Calculated properties

HSE gives an As vacancy near the pseudomorphic Al<sub>0.25</sub>Ga<sub>0.75</sub>As/GaAs(001) interface (z = 2.1 Å into Al<sub>0.25</sub>Ga<sub>0.75</sub>As, with z = 0 at interface 1, site surrounded by 1 Al and 3 Ga nearest neighbours) (remark: one site in one model; this method missed its lab check) an isotropic HFCC (69Ga) of the atom with the largest spin population, charge state 0 of 1498.8 MHz.

HSE gives oxygen vacancy near the interface of (1-100)-oriented GaN with SiO<sub>2</sub> (site with 1 Ga and 1 Si neighbors in amorphous SiO<sub>2</sub>, 0.7 Å away from interface 1) (remark: one site in one model; this method missed its lab check) an isotropic HFCC (69Ga) of the atom with the largest spin population, charge state +1 of 4030.4 MHz.

HSE gives an As vacancy near the pseudomorphic In<sub>0.5</sub>Al<sub>0.5</sub>As/In<sub>0.5</sub>Ga<sub>0.5</sub>As(001) interface (z = 6.6 Å into In<sub>0.5</sub>Ga<sub>0.5</sub>As, with z = 0 at interface 1, site surrounded by 2 Ga and 2 In nearest neighbours) (remark: one site in one model; this method missed its lab check) an isotropic HFCC (69Ga) of the atom with the largest spin population, charge state -2 of 796.9 MHz.

HSE gives near-interface V_N, Si<sub>3</sub>N<sub>4</sub> on the polar faces of GaN (0.8 Å into the GaN from interface 2 (N-face (000-1) GaN against Si<sub>3</sub>N<sub>4</sub>), site bonded to 3 Ga + 1 Si) (remark: one site in one model; this method missed its lab check) an isotropic HFCC (69Ga) of the atom with the largest spin population, charge state -2 of 1837.2 MHz.

HSE predicts that an H interstitial defect near the Al<sub>2</sub>SiO<sub>5</sub>–GaN(0001) interface (1.8 Å into amorphous Al<sub>2</sub>SiO<sub>5</sub> from interface 1, Ga face (0001) of GaN against Al<sub>2</sub>SiO<sub>5</sub>, bonded to 1 O at charge +1 and to 1 Si at charge -1) (remark: one site in one model; the H stays a proton, with its electrons on the stack's own atoms; this method missed its lab check) has an isotropic HFCC (69Ga) of the atom with the largest spin population, charge state 0 of 2830.2 MHz.

HSE predicts that F on N's site with added H near the interface of Al2O3 on GaN(0001) (0.4 Å inside GaN from interface 1, Al<sub>2</sub>O<sub>3</sub>/GaN on the (0001) Ga face) (remark: one site in one model; this method missed its lab check) has an isotropic HFCC (69Ga) of the atom with the largest spin population, charge state +2 of 2512.7 MHz.

HSE predicts that a Ga dangling-bond site backed by three N and substituted with Ge, near the interface of SiO<sub>2</sub> on the polar orientations of Al<sub>0.25</sub>Ga<sub>0.75</sub>N (site in Al<sub>0.25</sub>Ga<sub>0.75</sub>N, distance to interface 1 = 0.5 Å, Al<sub>0.25</sub>Ga<sub>0.75</sub>N(0001) metal face next to SiO<sub>2</sub>) (remark: one site in one model; this method missed its lab check) has an isotropic HFCC (69Ga) of the atom with the largest spin population, charge state -1 of 4174.6 MHz.

HSE predicts that an In vacancy near the pseudomorphic In<sub>0.5</sub>Ga<sub>0.5</sub>As/InP(001) interface (z = 0.8 Å into InP, with z = 0 at interface 1, site surrounded by 2 As and 2 P nearest neighbours) (remark: one site in one model; the defect moves or rebonds away from this site; this method missed its lab check) has an isotropic HFCC (69Ga) of the atom with the largest spin population, charge state 0 of 1962.2 MHz.

HSE gives a V_As–Cl complex near the interface of Al<sub>2</sub>O<sub>3</sub> with As-terminated In<sub>0.5</sub>Ga<sub>0.5</sub>As(001) (1.1 Å deep in In<sub>0.5</sub>Ga<sub>0.5</sub>As, interface 1, top As-terminated In<sub>0.5</sub>Ga<sub>0.5</sub>As(001)/Al<sub>2</sub>O<sub>3</sub> interface) (remark: one site in one model; this method missed its lab check) an isotropic HFCC (69Ga) of the atom with the largest spin population, charge state +1 of 1799.9 MHz.

HSE predicts that (V_O + H) near the interface of β-Ga<sub>2</sub>O<sub>3</sub>(-201) with overlying amorphous Al<sub>2</sub>O<sub>3</sub> (3.3 Å deep, β-Ga<sub>2</sub>O<sub>3</sub> side of interface 1) (remark: one site in one model; the passivant doesn't stay bonded at the defect; this method missed its lab check) has an isotropic HFCC (69Ga) of the atom with the largest spin population, charge state +2 of 2903.5 MHz.

HSE gives an As vacancy with added N near the interface of Al2O3 on Ga-terminated GaAs(001) (1.7 Å into the GaAs from interface 1, the upper cation-terminated (001) face of GaAs against Al2O3) (remark: one site in one model; this method missed its lab check) an isotropic HFCC (69Ga) of the atom with the largest spin population, charge state -1 of 3817.4 MHz.